Simulation summary

| crystal | system | method | remark | result |
|---|---|---|---|---|
| amorphous indium-gallium oxide (1:2 In:Ga) | In atom (bonded to 6 O; 2.51 Å from the defect) at interstitial H (charge -1; as a hydroxyl; nearest metals In at 2.5 Å, In at 2.5 Å, Ga at 2.5 Å, Ga at 2.6 Å and In at 2.6 Å) | DFT (r2SCAN) | not checked against measurements; a learned potential made the glass; metals trap two of the electrons, and in HSE06 such forms are almost never as stable as charge +1; without the cell's charged background, about 0.2 eV higher per unit of positive charge; with the core hole its sign may differ | In 1s binding energy shift without final-state effects, relative to the In average in the defect-free film -0.18 eV; ΔE$_{B}$(In 1s, initial state) with respect to the same site in the defect-free cell 0.04 eV |
| a-In–Ga–Zn–O with cation ratio In:Ga:Zn = 3:2:1 | In atom (bonded to 6 O; 3.90 Å from the defect) at interstitial H (charge -1; as H on metal; nearest metals In at 1.8 Å, In at 2.2 Å, Zn at 2.8 Å, In at 3.2 Å and Ga at 3.4 Å) | DFT (r2SCAN) | not checked against measurements; a learned potential made the glass; usually not the lowest form at this charge; without the cell's charged background, about 0.2 eV higher per unit of positive charge; with the core hole its sign may differ | In 1s binding energy shift without final-state effects, relative to the In average in the defect-free film -0.31 eV; ΔE$_{B}$(In 1s, initial state) with respect to the same site in the defect-free cell 0.00 eV |
| amorphous indium-zinc oxide (1:2 In:Zn) | In atom (bonded to 6 O; 2.79 Å from the defect) at interstitial H (charge +1; as a hydroxyl; nearest metals Zn at 2.2 Å, Zn at 2.5 Å, In at 2.6 Å, In at 2.6 Å and In at 2.8 Å) | DFT (r2SCAN) | not checked against measurements; a learned potential made the glass; without the cell's charged background, about 0.2 eV higher per unit of positive charge; with the core hole its sign may differ | In 1s binding energy shift without final-state effects, relative to the In average in the defect-free film 0.15 eV; ΔE$_{B}$(In 1s, initial state) with respect to the same site in the defect-free cell 0.34 eV |
| amorphous In-Ga-Zn oxide (In:Ga:Zn = 2:1:1) | In atom (bonded to 6 O; 3.90 Å from the defect) at an O vacancy holding two H (charge 0; as two H on metals; the missing O was bonded to 1 In, 2 Ga and 1 Zn; nearest metals Ga at 1.7 Å, Zn at 1.8 Å, In at 2.2 Å, Ga at 3.1 Å and In at 3.7 Å) | DFT (r2SCAN) | not checked against measurements; a learned potential made the glass; with the core hole its sign may differ | In 1s binding energy shift without final-state effects, relative to the In average in the defect-free film -0.07 eV; ΔE$_{B}$(In 1s, initial state) with respect to the same site in the defect-free cell -0.07 eV |
| amorphous InGaZnO4 | In atom (bonded to 5 O and 1 H; to 5 O without the defect; 2.24 Å from the defect) at an O vacancy with one H 4.1 Å away (charge -1; as H on metal; the missing O was bonded to 2 Ga and 1 Zn; the metals nearest to the vacant site are In at 2.0 Å, In at 2.1 Å, In at 2.4 Å, Ga at 2.8 Å and Ga at 3.5 Å) | DFT (r2SCAN) | not checked against measurements; a learned potential made the glass; it may ionize in a larger cell; metals trap two of the electrons, and in HSE06 such forms are almost never as stable as charge +1; without the cell's charged background, about 0.2 eV higher per unit of positive charge; with the core hole its sign may differ | In 1s binding energy shift without final-state effects, relative to the In average in the defect-free film -0.06 eV; ΔE$_{B}$(In 1s, initial state) with respect to the same site in the defect-free cell -0.47 eV |
| amorphous indium-gallium oxide (3:1 In:Ga) | In atom (bonded to 6 O; 3.17 Å from the defect) at interstitial H (charge +1; as a hydroxyl; nearest metals Ga at 2.4 Å, In at 2.6 Å, In at 2.7 Å, In at 2.9 Å and In at 3.1 Å) | DFT (r2SCAN) | not checked against measurements; a learned potential made the glass; without the cell's charged background, about 0.2 eV higher per unit of positive charge; with the core hole its sign may differ | In 1s binding energy shift without final-state effects, relative to the In average in the defect-free film -0.22 eV; ΔE$_{B}$(In 1s, initial state) with respect to the same site in the defect-free cell 0.13 eV |
| amorphous indium-zinc oxide (2:1 In:Zn) | In atom (bonded to 5 O; 2.55 Å from the defect) at interstitial H (charge +1; as a hydroxyl; nearest metals Zn at 2.5 Å, In at 2.6 Å, In at 2.6 Å, Zn at 2.7 Å and In at 2.8 Å) | DFT (r2SCAN) | not checked against measurements; a learned potential made the glass; without the cell's charged background, about 0.2 eV higher per unit of positive charge; with the core hole its sign may differ | In 1s binding energy shift without final-state effects, relative to the In average in the defect-free film 0.10 eV; ΔE$_{B}$(In 1s, initial state) with respect to the same site in the defect-free cell 0.07 eV |
| amorphous In-Ga-Zn oxide (In:Ga:Zn = 1:2:1) | In atom (bonded to 6 O; 3.07 Å from the defect) at an O vacancy with one H 3.5 Å away (charge -1; as H on metal; the missing O was bonded to 1 In and 2 Ga; the metals nearest to the vacant site are In at 1.5 Å, Ga at 1.7 Å, In at 2.6 Å, Ga at 2.9 Å and Ga at 3.2 Å) | DFT (r2SCAN) | not checked against measurements; a learned potential made the glass; metals trap two of the electrons, and in HSE06 such forms are almost never as stable as charge +1; without the cell's charged background, about 0.2 eV higher per unit of positive charge; with the core hole its sign may differ | In 1s binding energy shift without final-state effects, relative to the In average in the defect-free film -0.42 eV; ΔE$_{B}$(In 1s, initial state) with respect to the same site in the defect-free cell -0.11 eV |
| amorphous In-Zn oxide (In:Zn = 1:1) | In atom (bonded to 6 O; 3.54 Å from the defect) at interstitial H (charge -1; as H on metal; nearest metals Zn at 1.7 Å, Zn at 1.8 Å, Zn at 2.8 Å, Zn at 3.1 Å and In at 3.5 Å) | DFT (r2SCAN) | not checked against measurements; a learned potential made the glass; usually not the lowest form at this charge; without the cell's charged background, about 0.2 eV higher per unit of positive charge; with the core hole its sign may differ | In 1s binding energy shift without final-state effects, relative to the In average in the defect-free film 0.11 eV; ΔE$_{B}$(In 1s, initial state) with respect to the same site in the defect-free cell 0.03 eV |
| amorphous indium-gallium oxide (2:1 In:Ga) | In atom (bonded to 5 O; 2.90 Å from the defect) at an O vacancy (charge +2; the missing O was bonded to 1 In and 2 Ga; nearest metals Ga at 2.6 Å, In at 2.7 Å, In at 2.9 Å, Ga at 2.9 Å and Ga at 3.5 Å) | DFT (r2SCAN) | not checked against measurements; a learned potential made the glass; includes a lasting rearrangement of the glass; without the cell's charged background, about 0.2 eV higher per unit of positive charge; with the core hole its sign may differ | In 1s binding energy shift without final-state effects, relative to the In average in the defect-free film 0.28 eV; ΔE$_{B}$(In 1s, initial state) with respect to the same site in the defect-free cell -0.16 eV |
| amorphous In-Ga-Zn oxide (In:Ga:Zn = 3:1:1) | In atom (bonded to 5 O; 3.43 Å from the defect) at interstitial H (charge -1; as H on metal; nearest metals Zn at 1.6 Å, In at 1.9 Å, In at 3.0 Å, In at 3.4 Å and In at 3.5 Å) | DFT (r2SCAN) | not checked against measurements; a learned potential made the glass; usually not the lowest form at this charge; without the cell's charged background, about 0.2 eV higher per unit of positive charge; with the core hole its sign may differ | In 1s binding energy shift without final-state effects, relative to the In average in the defect-free film 0.15 eV; ΔE$_{B}$(In 1s, initial state) with respect to the same site in the defect-free cell 0.04 eV |
| a-In–Ga–Zn–O with cation ratio In:Ga:Zn = 1:4:1 | In atom (neighbours O at 2.05, 2.08, 2.13, 2.22, 2.33 and 2.40 Å; nearest metal Ga at 3.06 Å), pristine structure from quench run 5 | DFT (r2SCAN) | not checked against measurements; a learned potential made the glass | In 1s binding energy shift without final-state effects, relative to the In average in the defect-free film 0.13 eV |
| amorphous In-Ga-Zn oxide (In:Ga:Zn = 1:1:2) | In atom (bonded to 5 O; 3.10 Å from the defect) at interstitial H (charge -1; as H on metal; nearest metals Ga at 1.7 Å, Zn at 2.2 Å, In at 2.2 Å, Zn at 2.8 Å and In at 3.1 Å) | DFT (r2SCAN) | not checked against measurements; a learned potential made the glass; usually not the lowest form at this charge; without the cell's charged background, about 0.2 eV higher per unit of positive charge; with the core hole its sign may differ | In 1s binding energy shift without final-state effects, relative to the In average in the defect-free film -0.06 eV; ΔE$_{B}$(In 1s, initial state) with respect to the same site in the defect-free cell 0.07 eV |
| amorphous indium-gallium oxide (1:5 In:Ga) | In atom (bonded to 6 O; to 5 O without the defect; 3.66 Å from the defect) at an O vacancy (charge +2; the missing O was bonded to 3 Ga; nearest metals Ga at 1.8 Å, Ga at 1.9 Å, Ga at 3.3 Å, Ga at 3.5 Å and Ga at 3.6 Å) | DFT (r2SCAN) | not checked against measurements; a learned potential made the glass; includes a lasting rearrangement of the glass; without the cell's charged background, about 0.2 eV higher per unit of positive charge; with the core hole its sign may differ | In 1s binding energy shift without final-state effects, relative to the In average in the defect-free film -0.03 eV; ΔE$_{B}$(In 1s, initial state) with respect to the same site in the defect-free cell -0.22 eV |
| a-In–Ga–Zn–O with cation ratio In:Ga:Zn = 1:3:6 | In atom (bonded to 6 O; 2.77 Å from the defect) at interstitial H (charge +1; as a hydroxyl; nearest metals Zn at 2.3 Å, Zn at 2.4 Å, Zn at 2.5 Å, Zn at 2.6 Å and In at 2.8 Å) | DFT (r2SCAN) | not checked against measurements; a learned potential made the glass; includes a lasting rearrangement of the glass; without the cell's charged background, about 0.2 eV higher per unit of positive charge; with the core hole its sign may differ | In 1s binding energy shift without final-state effects, relative to the In average in the defect-free film -0.17 eV; ΔE$_{B}$(In 1s, initial state) with respect to the same site in the defect-free cell 0.10 eV |
| a-In–Ga–Zn–O with cation ratio In:Ga:Zn = 4:1:1 | In atom (bonded to 5 O; 2.64 Å from the defect) at an O vacancy (charge +2; the missing O was bonded to 2 In and 1 Zn; nearest metals In at 2.3 Å, Zn at 2.4 Å, In at 2.6 Å, Zn at 2.9 Å and In at 3.1 Å) | DFT (r2SCAN) | not checked against measurements; a learned potential made the glass; without the cell's charged background, about 0.2 eV higher per unit of positive charge; with the core hole its sign may differ | In 1s binding energy shift without final-state effects, relative to the In average in the defect-free film 0.11 eV; ΔE$_{B}$(In 1s, initial state) with respect to the same site in the defect-free cell 0.48 eV |
| amorphous In-Ga-Zn oxide (In:Ga:Zn = 5:1:6) | In atom (bonded to 6 O; 3.96 Å from the defect) at interstitial H (charge +1; as a hydroxyl; nearest metals In at 2.6 Å, In at 2.7 Å, In at 2.7 Å, Zn at 2.9 Å and Ga at 2.9 Å) | DFT (r2SCAN) | not checked against measurements; a learned potential made the glass; includes a lasting rearrangement of the glass; without the cell's charged background, about 0.2 eV higher per unit of positive charge; with the core hole its sign may differ | In 1s binding energy shift without final-state effects, relative to the In average in the defect-free film 0.06 eV; ΔE$_{B}$(In 1s, initial state) with respect to the same site in the defect-free cell 0.01 eV |
| amorphous In-Ga-Zn oxide (In:Ga:Zn = 2:1:3) | In atom (bonded to 5 O; to 6 O without the defect; 2.59 Å from the defect) at an O vacancy holding one H (charge +1; as H on metal; the missing O was bonded to 3 In and 1 Zn; nearest metals In at 2.0 Å, In at 2.1 Å, Zn at 2.5 Å, In at 2.6 Å and Zn at 3.2 Å) | DFT (r2SCAN) | not checked against measurements; a learned potential made the glass; without the cell's charged background, about 0.2 eV higher per unit of positive charge; with the core hole its sign may differ | In 1s binding energy shift without final-state effects, relative to the In average in the defect-free film 0.43 eV; ΔE$_{B}$(In 1s, initial state) with respect to the same site in the defect-free cell 0.33 eV |
| a-In–Ga–Zn–O with cation ratio In:Ga:Zn = 10:1:1 | In atom (with a share of the trapped electrons; neighbours O at 2.08, 2.17 and 2.19 Å; nearest metal In at 2.93 Å; 2.66 Å from the defect) at interstitial H (charge -1; as a hydroxyl; nearest metals In at 2.6 Å, In at 2.6 Å, In at 2.7 Å, In at 2.8 Å and In at 3.1 Å) | DFT (r2SCAN) | not checked against measurements; a learned potential made the glass; it may ionize in a larger cell; metals trap two of the electrons, and in HSE06 such forms are almost never as stable as charge +1; without the cell's charged background, about 0.2 eV higher per unit of positive charge; with the core hole its sign may differ | In 1s binding energy shift without final-state effects, relative to the In average in the defect-free film 0.58 eV; ΔE$_{B}$(In 1s, initial state) with respect to the same site in the defect-free cell 0.40 eV |
| a-In–Ga–Zn–O with cation ratio In:Ga:Zn = 1:1:4 | In atom (bonded to 4 O and 1 H; to 4 O without the defect; 2.10 Å from the defect) at an O vacancy holding two H (charge 0; as two H on metals; the missing O was bonded to 1 In, 1 Ga and 2 Zn; nearest metals Ga at 1.8 Å, Zn at 2.1 Å, In at 2.4 Å, Zn at 2.6 Å and Ga at 3.3 Å) | DFT (r2SCAN) | not checked against measurements; a learned potential made the glass; with the core hole its sign may differ | In 1s binding energy shift without final-state effects, relative to the In average in the defect-free film 0.42 eV; ΔE$_{B}$(In 1s, initial state) with respect to the same site in the defect-free cell -0.11 eV |
| a-In–Ga–Zn–O with cation ratio In:Ga:Zn = 3:1:2 | In atom (bonded to 6 O; 3.78 Å from the defect) at an O vacancy holding one H (charge +1; as H on metal; the missing O was bonded to 1 In and 2 Zn; nearest metals Zn at 1.9 Å, Zn at 2.0 Å, In at 2.1 Å, In at 3.3 Å and Ga at 3.4 Å) | DFT (r2SCAN) | not checked against measurements; a learned potential made the glass; without the cell's charged background, about 0.2 eV higher per unit of positive charge; with the core hole its sign may differ | In 1s binding energy shift without final-state effects, relative to the In average in the defect-free film 0.10 eV; ΔE$_{B}$(In 1s, initial state) with respect to the same site in the defect-free cell 0.03 eV |
| a-In–Ga–Zn–O with cation ratio In:Ga:Zn = 2:3:1 | In atom (bonded to 5 O; to 6 O without the defect; 3.06 Å from the defect) at interstitial H (charge -1; as a hydroxyl; nearest metals In at 2.6 Å, Ga at 2.8 Å, In at 2.9 Å, Ga at 3.0 Å and In at 3.1 Å) | DFT (r2SCAN) | not checked against measurements; a learned potential made the glass; metals trap two of the electrons, and in HSE06 such forms are almost never as stable as charge +1; includes a lasting rearrangement of the glass; without the cell's charged background, about 0.2 eV higher per unit of positive charge; with the core hole its sign may differ | In 1s binding energy shift without final-state effects, relative to the In average in the defect-free film 0.04 eV; ΔE$_{B}$(In 1s, initial state) with respect to the same site in the defect-free cell -0.04 eV |
| amorphous In-Ga oxide (In:Ga = 1:1) | In atom (bonded to 5 O; 2.06 Å from the defect) at an O vacancy (charge +2; the missing O was bonded to 1 In and 2 Ga; nearest metals Ga at 1.7 Å, Ga at 1.8 Å, In at 2.1 Å, Ga at 2.9 Å and Ga at 3.2 Å) | DFT (r2SCAN) | not checked against measurements; a learned potential made the glass; includes a lasting rearrangement of the glass; without the cell's charged background, about 0.2 eV higher per unit of positive charge; with the core hole its sign may differ | In 1s binding energy shift without final-state effects, relative to the In average in the defect-free film -0.01 eV; ΔE$_{B}$(In 1s, initial state) with respect to the same site in the defect-free cell 0.18 eV |
| amorphous indium-zinc oxide (5:1 In:Zn) | In atom (bonded to 6 O; 3.57 Å from the defect) at interstitial H (charge -1; as H on metal; nearest metals Zn at 1.7 Å, In at 1.9 Å, In at 2.3 Å, In at 3.1 Å and In at 3.4 Å) | DFT (r2SCAN) | not checked against measurements; a learned potential made the glass; usually not the lowest form at this charge; without the cell's charged background, about 0.2 eV higher per unit of positive charge; with the core hole its sign may differ | In 1s binding energy shift without final-state effects, relative to the In average in the defect-free film -0.29 eV; ΔE$_{B}$(In 1s, initial state) with respect to the same site in the defect-free cell 0.07 eV |